First-principles data

When SrSe2 [Pnma] is calculated with r2SCAN+rVV10 shifted to the HSE06 gap, the long-wavelength index of refraction is 3.80, the ε_inf is 14.4, the n(589 nm) is 4.93, the long-wavelength birefringence is 1.520, the optical anisotropy Δn (589 nm) is 3.978 and the lowest photon energy with direct absorption coefficient α_dir ≥ 1 μm⁻¹ is 1.15 eV.
When Sr3Al3Ge2SbO14 [P321] is calculated with r2SCAN shifted to the HSE06 gap, the ordinary index no at 589 nm (E ⊥ c) is 1.73 and the refractive index at 589 nm for light polarized along c is 1.75.
When NaCu2UBr8 [P-1] is calculated with r2SCAN+U, the electron effective mass for density of states calculations is 5.8 mₑ, the Nc at room temperature is 3.5e+20 cm⁻³, the gap to the next-higher conduction band in the same spin channel is 1.05 eV, the valence-band hole effective mass is 4.1 mₑ, the density-of-states mass md* for holes is 4.6 mₑ and the effective density of states in the valence band at room temperature is 2.5e+20 cm⁻³.
When C12H8CoN2O6 [C2/c] is calculated with r2SCAN+rVV10, the dNN(H–C) is 1.08 angstrom, the dNN(C–O) is 1.25 angstrom, the dNN(N–O) is 1.32 angstrom, the C–C nearest-neighbor distance is 1.37 angstrom and the dNN(Co–O) is 2.03 angstrom.
We ran r2SCAN on ZrTaFe2 [Fm-3m] and found that its dNN(Ta–Fe) is 2.70 angstrom and its dNN(Zr–Fe) is 2.70 angstrom.
We ran r2SCAN+U+rVV10 on In2CrCl4 [I4/mmm] and found that its number of electrons in occupied 5s states per In atom is 1.9, its In 5s-band center vs. EF (occupied states) is -4.04 eV, its number of electrons in occupied 5p states per In atom is 0.6, its number of electrons in occupied 3d states per Cr atom is 4.6, its Cr 3d-band center vs. EF (occupied states) is -2.93 eV and its number of electrons in occupied 3p states per Cl atom is 5.5.
We ran r2SCAN on WFeB2 [Amm2] and found that its electric field gradient Vzz at W is -7.67 ×10²¹ V/m², its EFG asymmetry parameter η at the W site is 0.18, its electric field gradient Vzz at Fe is -1.53 ×10²¹ V/m² and its EFG asymmetry parameter η at the Fe site is 0.18.
When TlAg2ScF6 [R-3] is calculated with r2SCAN shifted to the HSE06 gap, the ordinary index no at 589 nm (E ⊥ c) is 1.70 and the refractive index at 589 nm for light polarized along c is 1.69.